With HSE06 on r2SCAN geometries, we obtain for an O atom (bonded to 3 In; 2.85 Å from the defect) at interstitial H (charge -1; as a hydroxyl; nearest metals In at 2.5 Å, In at 2.6 Å, In at 2.7 Å, In at 2.8 Å and In at 2.9 Å) in a-In2O3 (remark: such values missed their lab check; a learned potential made the glass; it may ionize in a larger cell; metals trap two of the electrons, and in HSE06 such forms are almost never as stable as charge +1; includes a lasting rearrangement of the glass; the sign means little, as η is near 1) a ¹⁷O quadrupole coupling constant (C_Q) of 4.96 MHz. Calculations on an O atom (bonded to 2 In and 1 Ga; 3.33 Å from the defect) at an O vacancy (charge 0; the missing O was bonded to 1 In and 2 Ga; nearest metals Ga at 1.4 Å, In at 1.9 Å, Ga at 2.2 Å, In at 3.6 Å and Ga at 3.7 Å) in amorphous oxide of In and Ga in the atomic ratio 1:1 with HSE06 on r2SCAN geometries (remark: such values missed their lab check; a learned potential made the glass) yield a ¹⁷O quadrupole coupling constant (C_Q) of 3.88 MHz. Calculations on an O atom (bonded to 2 In and 1 Zn; to 3 In and 1 Zn without the defect; 2.89 Å from the defect) at an O vacancy holding two H (charge 0; as two H on metals; the missing O was bonded to 2 In and 1 Zn; nearest metals Zn at 2.0 Å, In at 2.2 Å, In at 2.5 Å, Zn at 2.7 Å and In at 3.5 Å) in amorphous In-Zn oxide (In:Zn = 5:1) with LAK on r2SCAN geometries (remark: such values missed their lab check; a learned potential made the glass; includes a lasting rearrangement of the glass) yield a ¹⁷O quadrupole coupling constant (C_Q) of 3.53 MHz. Calculations on an O atom (bonded to 4 Zn; 2.98 Å from the defect) at an O vacancy (charge +2; the missing O was bonded to 2 Ga and 2 Zn; nearest metals Zn at 2.1 Å, Ga at 2.5 Å, Zn at 2.5 Å, Ga at 3.3 Å and Ga at 3.3 Å) in amorphous In-Ga-Zn-O (In:Ga:Zn = 1:3:6) with DFT-r2SCAN (remark: such values missed their lab check; a learned potential made the glass; includes a lasting rearrangement of the glass) yield a ¹⁷O quadrupole coupling constant (C_Q) of -2.41 MHz and an asymmetry parameter η of the electric field gradient tensor of 0.80. Calculations on an O atom (bonded to 1 In and 4 Zn at 1.96 to 2.31 Å) in amorphous In-Ga-Zn-O (In:Ga:Zn = 2:1:3) (defect-free quenched configuration #6) with DFT-r2SCAN (remark: such values missed their lab check; a learned potential made the glass; the sign means little, as η is near 1) yield a ¹⁷O quadrupole coupling constant (C_Q) of -1.45 MHz and an asymmetry parameter η of the electric field gradient tensor of 0.92. Calculations on an O atom (bonded to 2 In and 2 Zn; 3.28 Å from the defect) at interstitial H (charge -1; as H on metal; nearest metals In at 1.8 Å, Ga at 1.9 Å, Ga at 2.7 Å, Ga at 3.2 Å and In at 3.2 Å) in amorphous In-Ga-Zn-O (In:Ga:Zn = 2:1:1) with DFT-r2SCAN (remark: such values missed their lab check; a learned potential made the glass; the structure isn't a minimum in HSE06; usually not the lowest form at this charge; includes a lasting rearrangement of the glass; the sign means little, as η is near 1) yield a ¹⁷O quadrupole coupling constant (C_Q) of 2.04 MHz and an asymmetry parameter η of the electric field gradient tensor of 0.96. Calculations on an O atom (bonded to 4 Zn; 2.75 Å from the defect) at an O vacancy with one H 3.7 Å away (charge -1; as H on metal; the missing O was bonded to 1 In, 1 Ga and 2 Zn; the metals nearest to the vacant site are Zn at 1.6 Å, In at 2.0 Å, In at 2.2 Å, Zn at 2.3 Å and Ga at 3.0 Å) in amorphous In-Ga-Zn-O (In:Ga:Zn = 4:2:3) with DFT-r2SCAN (remark: such values missed their lab check; a learned potential made the glass; it may ionize in a larger cell; metals trap two of the electrons, and in HSE06 such forms are almost never as stable as charge +1) yield a ¹⁷O quadrupole coupling constant (C_Q) of 0.47 MHz and an asymmetry parameter η of the electric field gradient tensor of 0.27. With HSE06 on r2SCAN geometries, we obtain for an O atom (bonded to 1 In and 2 Ga; 2.54 Å from the defect) at an O vacancy holding one H (charge -1; as H on metal; the missing O was bonded to 1 In and 3 Ga; nearest metals Ga at 1.8 Å, Ga at 2.0 Å, In at 2.5 Å, Ga at 2.5 Å and Ga at 3.1 Å) in amorphous In-Ga-Zn oxide (In:Ga:Zn = 1:4:1) (remark: such values missed their lab check; a learned potential made the glass; metals trap two of the electrons, and in HSE06 such forms are almost never as stable as charge +1) a ¹⁷O quadrupole coupling constant (C_Q) of 5.98 MHz. Calculations on an O atom (bonded to 3 Ga; 3.96 Å from the defect) at an O vacancy holding one H (charge -1; as H on metal; the missing O was bonded to 1 In and 2 Ga; nearest metals Ga at 1.7 Å, In at 1.8 Å, Ga at 2.2 Å, Ga at 3.2 Å and Ga at 3.3 Å) in amorphous In-Ga oxide (In:Ga = 1:5) with DFT-r2SCAN (remark: such values missed their lab check; a learned potential made the glass; metals trap two of the electrons, and in HSE06 such forms are almost never as stable as charge +1) yield a ¹⁷O quadrupole coupling constant (C_Q) of 5.38 MHz and an asymmetry parameter η of the electric field gradient tensor of 0.49. With LAK on r2SCAN geometries, we obtain for an O atom (bonded to 4 Zn; 3.08 Å from the defect) at interstitial H (charge -1; as a hydroxyl; nearest metals Zn at 2.3 Å, Zn at 2.4 Å, Zn at 2.5 Å, In at 2.9 Å and Zn at 2.9 Å) in amorphous In-Ga-Zn-O (In:Ga:Zn = 5:1:6) (remark: such values missed their lab check; a learned potential made the glass; it may ionize in a larger cell; metals trap two of the electrons, and in HSE06 such forms are almost never as stable as charge +1; includes a lasting rearrangement of the glass; the sign means little, as η is near 1) a ¹⁷O quadrupole coupling constant (C_Q) of -1.61 MHz. Calculations on an O atom (bonded to 3 Ga; 3.48 Å from the defect) at interstitial H (charge +1; as a hydroxyl; nearest metals Ga at 2.4 Å, Ga at 2.4 Å, Ga at 2.5 Å, Ga at 2.5 Å and Ga at 2.6 Å) in a-Ga2O3 with HSE06 on r2SCAN geometries (remark: such values missed their lab check; a learned potential made the glass) yield a ¹⁷O quadrupole coupling constant (C_Q) of 6.98 MHz. With LAK on r2SCAN geometries, we obtain for an O atom (bonded to 2 Ga and 1 Zn; 3.95 Å from the defect) at an O vacancy with one H 3.8 Å away (charge -1; as H on metal; the missing O was bonded to 3 Ga; the metals nearest to the vacant site are Ga at 1.4 Å, In at 2.1 Å, Zn at 2.4 Å, Ga at 3.3 Å and Ga at 3.4 Å) in amorphous In-Ga-Zn-O (In:Ga:Zn = 1:3:2) (remark: such values missed their lab check; a learned potential made the glass; metals trap two of the electrons, and in HSE06 such forms are almost never as stable as charge +1) a ¹⁷O quadrupole coupling constant (C_Q) of 4.46 MHz. With DFT-r2SCAN, we obtain for an O atom (bonded to 1 In, 1 Ga and 1 Zn; 2.53 Å from the defect) at an O vacancy (charge +2; the missing O was bonded to 2 In and 1 Ga; nearest metals Ga at 1.7 Å, In at 2.1 Å, In at 2.3 Å, In at 3.2 Å and Ga at 3.3 Å) in amorphous In-Ga-Zn-O (In:Ga:Zn = 3:1:1) (remark: such values missed their lab check; a learned potential made the glass) a ¹⁷O quadrupole coupling constant (C_Q) of 4.94 MHz and an asymmetry parameter η of the electric field gradient tensor of 0.17. Calculations on an O atom (bonded to 4 In; 3.48 Å from the defect) at an O vacancy holding two H (charge +2; as one H on metal and a hydroxyl; the missing O was bonded to 2 In and 2 Zn; nearest metals In at 2.1 Å, Zn at 2.1 Å, Zn at 2.4 Å, In at 2.8 Å and Zn at 3.0 Å) in amorphous oxide of In and Zn in the atomic ratio 1:2 with HSE06 on r2SCAN geometries (remark: such values missed their lab check; a learned potential made the glass) yield a ¹⁷O quadrupole coupling constant (C_Q) of 2.06 MHz. With HSE06 on r2SCAN geometries, we obtain for an O atom (bonded to 1 Ga and 2 Zn; 3.24 Å from the defect) at an O vacancy holding one H (charge +1; as H on metal; the missing O was bonded to 1 Ga and 3 Zn; nearest metals Ga at 1.8 Å, Zn at 2.0 Å, Zn at 2.5 Å, Zn at 2.7 Å and Ga at 3.2 Å) in amorphous Ga-Zn oxide (Ga:Zn = 1:5) (remark: such values missed their lab check; a learned potential made the glass) a ¹⁷O quadrupole coupling constant (C_Q) of 6.09 MHz. With DFT-r2SCAN, we obtain for an O atom (bonded to 1 In, 2 Ga and 1 Zn; 2.59 Å from the defect) at interstitial H (charge -1; as H on metal; nearest metals Zn at 1.6 Å, Ga at 2.2 Å, Ga at 2.6 Å, Ga at 3.0 Å and Zn at 3.1 Å) in amorphous In-Ga-Zn-O (In:Ga:Zn = 1:1:4) (remark: such values missed their lab check; a learned potential made the glass; usually not the lowest form at this charge; includes a lasting rearrangement of the glass; the sign means little, as η is near 1) a ¹⁷O quadrupole coupling constant (C_Q) of 2.20 MHz and an asymmetry parameter η of the electric field gradient tensor of 0.93. With DFT-r2SCAN, we obtain for an O atom (bonded to 3 Ga at 1.85 to 2.04 Å) in amorphous Ga-Zn oxide (Ga:Zn = 5:1) (defect-free, quenched sample 7) (remark: such values missed their lab check; a learned potential made the glass) a ¹⁷O quadrupole coupling constant (C_Q) of 6.32 MHz and an asymmetry parameter η of the electric field gradient tensor of 0.31. With LAK on r2SCAN geometries, we obtain for an O atom (bonded to 3 In and 1 Ga; 2.88 Å from the defect) at interstitial H (charge +1; as a hydroxyl; nearest metals Ga at 2.4 Å, Zn at 2.5 Å, In at 2.6 Å, In at 3.1 Å and Zn at 3.1 Å) in amorphous InGaZnO4 generated with a cooling rate of 3 K/ps (remark: such values missed their lab check; a learned potential made the glass) a ¹⁷O quadrupole coupling constant (C_Q) of 2.26 MHz. With DFT-r2SCAN, we obtain for an O atom (bonded to 2 In and 1 Zn; 3.29 Å from the defect) at an O vacancy holding two H (charge 0; as two H on metals; the missing O was bonded to 2 In and 1 Zn; nearest metals Zn at 2.0 Å, In at 2.1 Å, Zn at 2.9 Å, In at 3.1 Å and Zn at 3.4 Å) in amorphous In-Ga-Zn-O (In:Ga:Zn = 2:1:2) (remark: such values missed their lab check; a learned potential made the glass; includes a lasting rearrangement of the glass; the sign means little, as η is near 1) a ¹⁷O quadrupole coupling constant (C_Q) of -3.22 MHz and an asymmetry parameter η of the electric field gradient tensor of 0.99. With HSE06 on r2SCAN geometries, we obtain for an O atom (bonded to 2 In and 1 Zn; 3.80 Å from the defect) at an O vacancy holding two H (charge +2; as one H on metal and a hydroxyl; the missing O was bonded to 4 In; nearest metals In at 2.1 Å, In at 2.3 Å, In at 2.5 Å, In at 2.6 Å and Ga at 3.3 Å) in amorphous In-Ga-Zn-O (In:Ga:Zn = 4:1:1) (remark: such values missed their lab check; a learned potential made the glass) a ¹⁷O quadrupole coupling constant (C_Q) of 4.10 MHz. Calculations on an O atom (bonded to 2 Ga and 1 Zn; to 2 Ga without the defect; 3.07 Å from the defect) at an O vacancy (charge +2; the missing O was bonded to 1 In and 2 Zn; nearest metals Zn at 2.0 Å, Zn at 2.4 Å, In at 2.7 Å, Ga at 3.1 Å and Ga at 3.5 Å) in amorphous In-Ga-Zn oxide (In:Ga:Zn = 1:1:2) with DFT-r2SCAN (remark: such values missed their lab check; a learned potential made the glass) yield a ¹⁷O quadrupole coupling constant (C_Q) of 5.90 MHz and an asymmetry parameter η of the electric field gradient tensor of 0.37. With DFT-r2SCAN, we obtain for an O atom (bonded to 1 In, 1 Ga and 1 Zn; 2.02 Å from the defect) at interstitial H (charge -1; as a hydroxyl; nearest metals Ga at 2.3 Å, Zn at 2.5 Å, Zn at 2.8 Å, Ga at 2.9 Å and In at 2.9 Å) in amorphous In-Ga-Zn-O (In:Ga:Zn = 2:3:1) (remark: such values missed their lab check; a learned potential made the glass; it may ionize in a larger cell; metals trap two of the electrons, and in HSE06 such forms are almost never as stable as charge +1) a ¹⁷O quadrupole coupling constant (C_Q) of 4.22 MHz and an asymmetry parameter η of the electric field gradient tensor of 0.56. With HSE06 on r2SCAN geometries, we obtain for an O atom (bonded to 1 Ga and 2 Zn at 1.80 to 1.90 Å) in amorphous oxide of Ga and Zn in the atomic ratio 2:1 (defect-free quenched configuration #4) (remark: such values missed their lab check; a learned potential made the glass) a ¹⁷O quadrupole coupling constant (C_Q) of 5.42 MHz. With DFT-r2SCAN, we obtain for an O atom (bonded to 2 In and 1 Ga; 2.71 Å from the defect) at interstitial H (charge -1; as H on metal; nearest metals In at 1.8 Å, In at 2.0 Å, Ga at 2.4 Å, Ga at 3.3 Å and Ga at 3.6 Å) in amorphous oxide of In and Ga in the atomic ratio 2:1 (remark: such values missed their lab check; a learned potential made the glass; usually not the lowest form at this charge) a ¹⁷O quadrupole coupling constant (C_Q) of 4.97 MHz and an asymmetry parameter η of the electric field gradient tensor of 0.40. Calculations on an O atom (bonded to 2 Ga and 2 Zn; to 2 Ga and 1 Zn without the defect; 2.93 Å from the defect) at interstitial H (charge -1; as a hydroxyl; nearest metals Zn at 2.4 Å, Ga at 2.5 Å, Ga at 2.6 Å, Zn at 2.7 Å and Ga at 3.0 Å) in amorphous oxide of Ga and Zn in the atomic ratio 1:1 with LAK on r2SCAN geometries (remark: such values missed their lab check; a learned potential made the glass; metals trap two of the electrons; includes a lasting rearrangement of the glass) yield a ¹⁷O quadrupole coupling constant (C_Q) of 2.32 MHz. Calculations on an O atom (bonded to 4 In; 2.32 Å from the defect) at an O vacancy (charge +2; the missing O was bonded to 3 In and 1 Zn; nearest metals In at 2.3 Å, Zn at 2.4 Å, In at 2.7 Å, In at 2.8 Å and In at 3.0 Å) in amorphous oxide of In and Zn in the atomic ratio 2:1 with LAK on r2SCAN geometries (remark: such values missed their lab check; a learned potential made the glass; includes a lasting rearrangement of the glass) yield a ¹⁷O quadrupole coupling constant (C_Q) of -2.02 MHz. With DFT-r2SCAN, we obtain for an O atom (bonded to 4 Zn; 3.49 Å from the defect) at interstitial H (charge -1; as a hydroxyl; nearest metals Zn at 2.5 Å, Zn at 2.6 Å, Zn at 2.7 Å, Zn at 2.7 Å and In at 2.9 Å) in amorphous oxide of In and Zn in the atomic ratio 1:3 (remark: such values missed their lab check; a learned potential made the glass; it may ionize in a larger cell; metals trap two of the electrons, and in HSE06 such forms are almost never as stable as charge +1; includes a lasting rearrangement of the glass) a ¹⁷O quadrupole coupling constant (C_Q) of 1.79 MHz and an asymmetry parameter η of the electric field gradient tensor of 0.85. Calculations on an O atom (bonded to 4 In at 2.15 to 2.21 Å) in amorphous oxide of In and Ga in the atomic ratio 3:1 (defect-free quenched configuration #5) with HSE06 on r2SCAN geometries (remark: such values missed their lab check; a learned potential made the glass) yield a ¹⁷O quadrupole coupling constant (C_Q) of -1.73 MHz. With DFT-r2SCAN, we obtain for an O atom (bonded to 3 In and 1 Zn; 3.23 Å from the defect) at an O vacancy (charge 0; the missing O was bonded to 3 In; nearest metals In at 1.7 Å, In at 2.0 Å, In at 2.3 Å, Ga at 3.0 Å and Ga at 3.5 Å) in amorphous In-Ga-Zn-O (In:Ga:Zn = 3:2:1) (remark: such values missed their lab check; a learned potential made the glass) a ¹⁷O quadrupole coupling constant (C_Q) of 1.42 MHz and an asymmetry parameter η of the electric field gradient tensor of 0.87. With LAK on r2SCAN geometries, we obtain for an O atom (bonded to 4 Zn; 3.30 Å from the defect) at an O vacancy holding one H (charge -1; as H on metal; the missing O was bonded to 1 In and 3 Zn; nearest metals Zn at 1.6 Å, Zn at 1.9 Å, In at 2.1 Å, Zn at 2.5 Å and Zn at 3.1 Å) in amorphous oxide of In and Zn in the atomic ratio 1:5 (remark: such values missed their lab check; a learned potential made the glass; it may ionize in a larger cell; metals trap two of the electrons, and in HSE06 such forms are almost never as stable as charge +1; the sign means little, as η is near 1) a ¹⁷O quadrupole coupling constant (C_Q) of 1.92 MHz. Calculations on an O atom (bonded to 1 In and 2 Zn; 2.72 Å from the defect) at interstitial H (charge -1; as H on metal; nearest metals Zn at 1.6 Å, Zn at 1.7 Å, In at 3.3 Å, Zn at 3.5 Å and In at 3.6 Å) in amorphous oxide of In and Zn in the atomic ratio 1:1 with HSE06 on r2SCAN geometries (remark: such values missed their lab check; a learned potential made the glass; usually not the lowest form at this charge; the sign means little, as η is near 1) yield a ¹⁷O quadrupole coupling constant (C_Q) of 5.26 MHz. With HSE06 on r2SCAN geometries, we obtain for an O atom (bonded to 1 In and 2 Ga at 1.88 to 2.21 Å) in amorphous In-Ga oxide (In:Ga = 1:2) (defect-free, quenched sample 6) (remark: such values missed their lab check; a learned potential made the glass) a ¹⁷O quadrupole coupling constant (C_Q) of 6.50 MHz.